Calculated properties

PBE0-D3(BJ) predicts that gaseous Ta(NtBu)I3 has a total dipole moment of 2.13 D, a HOMO level of -7.40 eV, a theoretical HOMO-LUMO energy gap of 4.87 eV, a ZPE of 337.6 kJ/mol, an entropy at 298 K and standard pressure of 523 J/(mol K) and a wavenumber of the strongest IR-active mode in the harmonic approximation of 1339 1/cm.

ωB97X-D3(BJ) gives gaseous Zr(HCOO)F3 a permanent dipole moment of 2.90 D.